Calculated properties

polar orthorhombic (Pca21) ZrO2 with Y on 3.12% of the cation sites and H on 1.56% of the anion sites, stress-free, one quasi-random Zr31YO63H cell, uniform polarization reversal with the polar and spacer layers swapping roles
functional: r2SCAN meta-GGA
remark: not checked against measurements
switching barrier: 43.4 meV per formula unit
energy of the reversed state relative to the start, with the dopants left in place: 10.8 meV per formula unit
spontaneous polarization (half the charge switched along c): 50.0 μC/cm²

polar Pca2₁ phase of HfO2 with 6.25 cat.% Ca and compensating vacancies on 3.12% of O sites, (111) film with ε_xx = ε_yy = +2% in the film plane, one Hf30Ca2O62 SQS supercell, all polar units switched together via the tetragonal phase
functional: DFT-LDA
remark: not checked against measurements; the tetragonal structure is distorted
switching barrier: 35.4 meV per formula unit
energy of the reversed state relative to the start, with the dopants left in place: 30.2 meV per formula unit
spontaneous polarization (half the charge switched along c): 41.3 μC/cm²

polar orthorhombic (Pca21) Hf0.5Zr0.5O2, (011) film at -1% biaxial strain, one quasi-random Hf16Zr16O64 cell, uniform polarization reversal through the tetragonal structure
functional: DFT-LDA
remark: not checked against measurements
switching barrier: 56.1 meV per formula unit
spontaneous polarization (half the charge switched along c): 58.5 μC/cm²

wurtzite GaN with Be on 25% of the cation sites and Ge on 25% of the cation sites, stress-free, one quasi-random Ga24Be12Ge12N48 cell, lowest unconstrained path found for polarization reversal in 48 formula units
functional: DFT (PBEsol)
remark: not checked against measurements
switching barrier: 97.4 meV per formula unit

polar orthorhombic (Pca21) HfO2 with Al on 6.25% of the cation sites and W on 3.12% of the cation sites, zero external stress, single Hf29Al2WO64 SQS cell, concerted ferroelectric switching via tetragonal geometry
functional: DFT-LDA
remark: not checked against measurements; the tetragonal structure is distorted
switching barrier: 49.6 meV per formula unit
energy of the reversed state relative to the start, with the dopants left in place: 9.3 meV per formula unit
spontaneous polarization (half the charge switched along c): 52.6 μC/cm²

wurtzite-structure ZnO with 8.33% of its cation sites occupied by Be, (0001) epitaxial film, -1% biaxial strain, alloy modeled by one Zn44Be4O48 SQS, polarization reversal of 48 formula units along the lowest path found without constraints
functional: DFT-LDA
remark: not checked against measurements
switching barrier: 68.0 meV per formula unit

Pca2_1 HfO2:(Y,Ti) with 12.5% Y and 6.25% Ti on the cation sublattice and 3.12% charge-compensating V_O on the O sublattice, stress-free, single Hf26Y4Ti2O62 special quasirandom structure, collective polarization reversal through the Pbcm intermediate with oxygen crossing the cation planes
functional: r²SCAN+rVV10
remark: not checked against measurements; the polar phase is strongly distorted
switching barrier: 157.0 meV per formula unit
energy of the reversed state relative to the start, with the dopants left in place: 37.8 meV per formula unit
spontaneous polarization (half the charge switched along c): 70.7 μC/cm²

substoichiometric polar Pca2_1 ZrO2 with uncompensated oxygen vacancies occupying 3.12% of the O sublattice, (111) film at -2% biaxial strain, Zr32O62 cell, lowest unconstrained path found for polarization reversal in 32 formula units
functional: HSE06 on r²SCAN+rVV10 geometries
remark: not checked against measurements; the path passes a structure below both polar states; a path that begins at a vacancy wasn't tried
switching barrier: 26.2 meV per formula unit

polar orthorhombic (Pca21) HfO2 with N on 1.56% of the anion sites and F on 1.56% of the anion sites, stress-free Hf32O62NF supercell, uniform polarization switching with interchange of the polar and nonpolar layers
functional: DFT-LDA
remark: not checked against measurements; another path to the same state is lower
switching barrier: 142.9 meV per formula unit

polar orthorhombic (Pca21) HfO2 with La on 6.25% of the cation sites and Nb on 6.25% of the cation sites, biaxially strained (-2%) (001) film, single Hf28La2Nb2O64 SQS, coherent polarization reversal, O-crossing path through Pbcm (cation planes traversed)
functional: DFT (PBEsol)
remark: not checked against measurements
switching barrier: 131.2 meV per formula unit
energy of the reversed state relative to the start, with the dopants left in place: 1.5 meV per formula unit
spontaneous polarization (half the charge switched along c): 67.6 μC/cm²

wurtzite AlN with Ca on 16.7% of the cation sites and Si on 16.7% of the cation sites, (0001) film at +1% biaxial strain, one quasi-random Al32Ca8Si8N48 cell, uniform polarization reversal through the layered hexagonal structure
functional: HSE06 on r²SCAN+rVV10 geometries
remark: not checked against measurements
switching barrier: 425.6 meV per formula unit

wz-AlN:Zn,Hf with 16.7% Zn and 16.7% Hf as percentages of all cation sites, (0001) epitaxial film, 0% biaxial strain, alloy modeled by one Al32Zn8Hf8N48 SQS, polarization reversal of 48 formula units along the lowest path found without constraints
functional: HSE06 on r²SCAN+rVV10 geometries
remark: not checked against measurements
switching barrier: 70.1 meV per formula unit

wurtzite ZnO with Si on 2.08% of the cation sites and compensating vacancies on 2.08% of the cation sites, stress-free, one quasi-random Zn46SiO48 cell, uniform polarization reversal through the layered hexagonal structure
functional: r2SCAN meta-GGA
remark: not checked against measurements
switching barrier: 110.5 meV per formula unit
energy of the reversed state relative to the start, with the dopants left in place: 0.0 meV per formula unit
spontaneous polarization (half the charge switched along c): 84.8 μC/cm²

polar orthorhombic (Pca21) HfO2 with Sc on 3.12% of the cation sites and V on 3.12% of the cation sites, stress-free, one quasi-random Hf30ScVO64 cell, lowest unconstrained path found for polarization reversal in 32 formula units
functional: DFT-LDA
remark: not checked against measurements
switching barrier: 52.0 meV per formula unit

polar orthorhombic (Pca21) HfO2 with Mg on 3.12% of the cation sites and Mo on 3.12% of the cation sites, zero external stress, single Hf30MgMoO64 SQS cell, concerted ferroelectric switching via tetragonal geometry
functional: r²SCAN+rVV10
remark: not checked against measurements
switching barrier: 64.0 meV per formula unit
energy of the reversed state relative to the start, with the dopants left in place: -1.5 meV per formula unit
spontaneous polarization (half the charge switched along c): 53.5 μC/cm²

polar Pca2₁ phase of Hf0.5Zr0.5O2 with 6.25 cat.% Ca and compensating vacancies on 3.12% of O sites, uniform switching with polar-spacer interchange, (001) film, ε_biax = 0%, one quasirandom Hf15Zr15Ca2O62 cell
functional: r2SCAN meta-GGA
remark: not checked against measurements
switching barrier: 56.6 meV per formula unit
energy of the reversed state relative to the start, with the dopants left in place: 42.3 meV per formula unit
spontaneous polarization (half the charge switched along c): 42.8 μC/cm²

polar Pca2₁ phase of HfO2 with 6.25 cat.% Pr and compensating vacancies on 1.56% of O sites, zero external stress, single Hf30Pr2O63 SQS cell, concerted ferroelectric switching via tetragonal geometry
functional: r2SCAN meta-GGA
remark: not checked against measurements; the tetragonal structure is distorted
switching barrier: 59.6 meV per formula unit
energy of the reversed state relative to the start, with the dopants left in place: 38.2 meV per formula unit
spontaneous polarization (half the charge switched along c): 46.5 μC/cm²

polar Pca2₁ phase of HfO2 with 12.5 cat.% Sc and compensating vacancies on 3.12% of O sites, biaxially strained (-2%) (001) film, single Hf28Sc4O62 SQS, coherent polarization reversal, O-crossing path through Pbcm (cation planes traversed)
functional: r2SCAN meta-GGA
remark: not checked against measurements; includes an atom's hop to another site
switching barrier: 157.2 meV per formula unit
energy of the reversed state relative to the start, with the dopants left in place: 7.1 meV per formula unit
spontaneous polarization (half the charge switched along c): 71.7 μC/cm²

wz-AlN:Zn,Hf with 8.33% Zn and 8.33% Hf as percentages of all cation sites, biaxially strained (+1%) (0001) film, single Al40Zn4Hf4N48 SQS, coherent polarization reversal through the layered hexagonal phase
functional: r2SCAN meta-GGA
remark: not checked against measurements
switching barrier: 297.5 meV per formula unit
energy of the reversed state relative to the start, with the dopants left in place: 1.0 meV per formula unit
spontaneous polarization (half the charge switched along c): 120.4 μC/cm²

polar orthorhombic (Pca21) Hf0.5Zr0.5O2 with Y on 12.5% of the cation sites and Mo on 6.25% of the cation sites, stress-free, one quasi-random Hf13Zr13Y4Mo2O64 cell, lowest unconstrained path found for polarization reversal in 32 formula units
functional: r2SCAN meta-GGA
remark: not checked against measurements; the saddle is unconfirmed
switching barrier: 14.7 meV per formula unit

polar orthorhombic (Pca21) ZrO2 with Mg on 6.25% of the cation sites and Mo on 6.25% of the cation sites, stress-free, one quasi-random Zr28Mg2Mo2O64 cell, lowest unconstrained path found for polarization reversal in 32 formula units
functional: HSE06 on r²SCAN+rVV10 geometries
remark: not checked against measurements; the saddle is unconfirmed
switching barrier: 4.7 meV per formula unit

cation–anion codoped Pca2₁ Hf0.5Zr0.5O2 (Sc on 6.25% of cation sites, Cl on 3.12% of anion sites), stress-free, single Hf15Zr15Sc2O62Cl2 special quasirandom structure, collective polarization reversal through the Pbcm intermediate with oxygen crossing the cation planes
functional: HSE06 on r²SCAN+rVV10 geometries
remark: not checked against measurements
switching barrier: 151.1 meV per formula unit

wurtzite AlN with Ca on 8.33% of the cation sites and Hf on 8.33% of the cation sites, (0001) film at +1% biaxial strain, one quasi-random Al40Ca4Hf4N48 cell, uniform polarization reversal through the layered hexagonal structure
functional: HSE06 on r²SCAN+rVV10 geometries
remark: not checked against measurements
switching barrier: 297.5 meV per formula unit

Si-substituted wurtzite AlN (cation-site fraction 6.25%) with compensating cation vacancies (cation-site fraction 2.08%), biaxially strained (+1%) (0001) film, single Al44Si3N48 SQS, coherent polarization reversal through the layered hexagonal phase
functional: DFT (PBEsol)
remark: not checked against measurements
switching barrier: 302.1 meV per formula unit
energy of the reversed state relative to the start, with the dopants left in place: -0.3 meV per formula unit
spontaneous polarization (half the charge switched along c): 130.6 μC/cm²

polar orthorhombic (Pca21) HfO2 with La on 9.38% of the cation sites and V on 9.38% of the cation sites, cell relaxed to zero stress, single Hf26La3V3O64 SQS, lowest-energy polarization inversion path found with no imposed uniformity, 32 f.u.
functional: DFT (PBEsol)
remark: not checked against measurements; the polar phase is strongly distorted; the path passes a structure below both polar states
switching barrier: 24.7 meV per formula unit

wurtzite-structure ZnO with 8.33% of its cation sites occupied by Cd, biaxially strained (+3%) (0001) film, single Zn44Cd4O48 SQS, coherent polarization reversal through the layered hexagonal phase
functional: DFT-LDA
remark: not checked against measurements
switching barrier: 120.9 meV per formula unit
energy of the reversed state relative to the start, with the dopants left in place: 0.0 meV per formula unit
spontaneous polarization (half the charge switched along c): 72.5 μC/cm²

wz-AlN:Be,Si with 4.17% Be and 4.17% Si as percentages of all cation sites, zero stress, single Al44Be2Si2N48 SQS, homogeneous polarization switching via the nonpolar h-BN-like phase
functional: DFT (PBEsol)
remark: not checked against measurements
switching barrier: 206.9 meV per formula unit
energy of the reversed state relative to the start, with the dopants left in place: -0.7 meV per formula unit
spontaneous polarization (half the charge switched along c): 135.5 μC/cm²

polar Pca2₁ phase of HfO2 with 6.25 cat.% Sc and compensating vacancies on 1.56% of O sites, uniform switching with polar-spacer interchange, (111) film, ε_biax = -3%, one quasirandom Hf30Sc2O63 cell
functional: DFT (PBEsol)
remark: not checked against measurements
switching barrier: 49.5 meV per formula unit
energy of the reversed state relative to the start, with the dopants left in place: 18.8 meV per formula unit
spontaneous polarization (half the charge switched along c): 56.8 μC/cm²

polar Pca2₁ phase of ZrO2 with 6.25 cat.% La and compensating vacancies on 1.56% of O sites, biaxially strained (-3%) (001) film, single Zr30La2O63 SQS, coherent polarization reversal, O-crossing path through Pbcm (cation planes traversed)
functional: r²SCAN+rVV10
remark: not checked against measurements
switching barrier: 94.9 meV per formula unit
energy of the reversed state relative to the start, with the dopants left in place: 6.7 meV per formula unit
spontaneous polarization (half the charge switched along c): 61.9 μC/cm²

wurtzite Al0.75Sc0.25N with 8.33% Ti on the cation sublattice and 8.33% C on the anion sublattice, cell relaxed to zero stress, single Al32Sc12Ti4C4N44 SQS, lowest-energy polarization inversion path found with no imposed uniformity, 48 f.u.
functional: DFT-LDA
remark: not checked against measurements
switching barrier: 62.1 meV per formula unit

polar orthorhombic (Pca21) HfO2 with Al on 6.25% of the cation sites and Nb on 6.25% of the cation sites, (001) film at -2% biaxial strain, one quasi-random Hf28Al2Nb2O64 cell, lowest unconstrained path found for polarization reversal in 32 formula units
functional: DFT (PBEsol)
remark: not checked against measurements; the path passes a structure below both polar states
switching barrier: 30.4 meV per formula unit

HfO2 in the polar orthorhombic (Pca2₁) phase with anion-site N (3.12%) and compensating vacancies on 1.56% of the O sites, (001) film, -2% biaxial, Hf32O61N2 cell, uniform reversal (polar and spacer layers interchange)
functional: r²SCAN+rVV10
remark: not checked against measurements
switching barrier: 88.1 meV per formula unit
energy of the reversed state relative to the start, with the dopants left in place: 38.7 meV per formula unit
spontaneous polarization (half the charge switched along c): 57.8 μC/cm²